DFT results

| Crystal | Space group | Case | Theory | Result | lab value |
|---|---|---|---|---|---|
| BiAs3Te6 | Cm | - | r2SCAN+rVV10 | V/N 31.0 Å^3/atom | - |
| Cs3AuTe | R-3 | - | PBE | V/N 64.7 Å^3/atom | - |
| Eu2MgH2O2 | I4/mmm | - | r2SCAN+rVV10 | enthalpy of formation -1.98 eV/atom | - |
| calcium yttrium nickel silicide (CaY₂Ni₂Si₄) | I4₁/amd, tetragonal | - | r2SCAN | V/N 18.6 Å^3/atom | - |
| vanadium oxide (V₃O₅) | Cc, monoclinic | - | r2SCAN+U | transport spin polarization for the optimal current direction 0.0 %; maximal altermagnetic spin-splitting energy 0.00 eV; average AM spin splitting 0.000 eV | - |
| IrSiB₂P₅ | P1, triclinic | - | PBE | V/N 14.3 Å^3/atom | - |
| La₄O₄Se₃ | Amm2, orthorhombic | - | r2SCAN | bulk modulus B 81 GPa | - |
| Sr2CoOsO6 | I4/m | double counting: following, kelvin: 600 | PBEsol+DMFT at 600 K, paramagnetic | maximum persistent local magnetic moment along one axis in the paramagnetic state (DMFT) 2.8 Bohr magnetons; largest instantaneous local magnetic moment along one axis from DMFT 2.84 Bohr magnetons | - |
| LiBF₄ | I4₁/amd, tetragonal | - | PBE | ρ 2.40 g/cc; energy above the convex hull of competing phases 65 meV per atom; cohesive energy Ec 4.99 eV/atom | LiBF4 (P3121): density = 1.967 g/cm³ |
| CsHgAsS4 | I-4 | - | r2SCAN+rVV10 | ρ 4.36 g/cc; energy above the convex hull of competing phases 62 meV per atom; cohesive energy Ec 2.88 eV/atom | - |
| Mn₂Ca₃N₂F₄ | R3̄m, rhombohedral | - | r2SCAN | total magnetic moment per atom 0.00 μ_B/atom | - |
| intermetallic Pu₂RuCd | P4/mmm, tetragonal | - | PBE | enthalpy of formation -0.12 eV/atom | - |
| palladium gallium silicide (Pd₂GaSi) | P2₁, monoclinic | - | r2SCAN | V/N 14.3 Å^3/atom | - |
| Ag2HgSnS4 | Pmn21 | - | HSE06 | calculated band gap 1.03 eV | band gap = 1.32 eV (wurtzite-stannite) |
| KTl | P-6 | - | r2SCAN | V/N 42.3 Å^3/atom | - |
| sodium chromium oxide (NaCrO₂) | I4̄, tetragonal | start: HSE06 | spin-polarised G0W0 from HSE06 | E(lowest unoccupied d) − E_CBM (G₀W₀/HSE06) 0.00 eV | - |
| lead fluoride (PbF₂) | P31m, trigonal | - | HSE06 | total magnetic moment per atom 0.00 μ_B/atom | - |
| Zr6VPb | Pm-3 | - | PBE | enthalpy of formation 0.01 eV/atom | - |
| Co2VO4 | I41/amd | - | r2SCAN+U | ρ 5.26 g/cc; energy above the convex hull of competing phases 46 meV per atom | - |
| praseodymium scandium germanide (PrScGe) | I4/mmm, tetragonal | - | PBE | V/N 25.4 Å^3/atom | - |
| Al₂LiBrCl₆ | Cc, monoclinic | - | r2SCAN+rVV10 | total magnetic moment per atom 0.00 μ_B/atom | - |
| calcium lanthanum sulfide (CaLa₂S₄) | I4̄2d, tetragonal | - | r2SCAN | shear modulus of elasticity 35 GPa; Young's modulus of elasticity 90 GPa | CaLa2S4 (phase not stated): Young's modulus = 96 GPa (described as glass-ceramic) |
| nickel aluminum silicide (Ni₃Al₆Si) | I4/mmm, tetragonal | - | r2SCAN | ρ 4.31 g/cc; energy above the convex hull of competing phases 86 meV per atom; cohesive energy Ec 4.42 eV/atom; N(EF) 0.15 per eV per atom | - |
| barium neodymium iron oxide (Ba₂NdFeO₅) | P2₁/c, monoclinic | temperature: 1600 | PET-OMat, by heating in classical dynamics | Ts (first symmetry-changing transition of the MD-averaged structure, universal ML potential) 850 K | - |
| cesium nickel iron oxide (Cs₂NiFeO₄) | I4̄, tetragonal | - | r2SCAN+U | V/N 18.1 Å^3/atom | - |
| intermetallic Cs₂AuBi | Cmme, orthorhombic | - | r2SCAN+rVV10 | ρ 6.37 g/cc; energy above the convex hull of competing phases 27 meV per atom; cohesive energy Ec 2.49 eV/atom | - |
| intermetallic BaBi₂ | P2₁/m, monoclinic | - | the RPA on formation and cohesion (on PBEsol's orbitals) | RPA energy of formation ΔEf -0.76 eV/atom; cohesive energy in the random-phase approximation 3.02 eV/atom | - |
| calcium manganese tantalum oxide (Ca₂MnTaO₆) | P2₁/m, monoclinic | - | r2SCAN+U | ρ 5.80 g/cc; energy above the convex hull of competing phases 13 meV per atom | CaMn0.5Ta0.5O3 (alloy, orthorhombic perovskite, Pnma): density = 5.811 g/cm³ (X-ray density) |
| iron vanadium oxide (Fe₃VO₆) | R3̄, rhombohedral | transition: Curie | r2SCAN+U fit to orders, Monte Carlo | Curie temperature from exchange parameters fitted to energies of magnetic configurations 718 K | - |
| GeOF₂ | Cmc2₁, orthorhombic | - | r2SCAN+rVV10 | V/N 10.7 Å^3/atom | - |
| Ca₂PF | Pnma, orthorhombic | - | r2SCAN | total magnetic moment per atom 0.00 μ_B/atom | - |
| Mn4Bi3Sb | P-6m2 | - | r2SCAN | total magnetic moment per atom 1.95 μ_B/atom | - |